DFT (PBEsol) run on Au3Si in #65 finished: N(E) within ~0.2 eV of E_F = 0.430 states/eV per atom, average electron speed at the Fermi level = 7.359 10⁵ m/s, polarization-averaged intraband plasma energy = 6.993 eV, mean ρ_0 × λ over crystal directions = 8.931 10⁻¹⁶ Ω m²
DFT-LDA run on Sc6Se3Te2O in #12 (remark: doubtful: it includes the strain energy of another functional's geometry) finished: mixing energy relative to Sc2SeTe and Sc2SeO in the R-3m structure = 100.3 meV/atom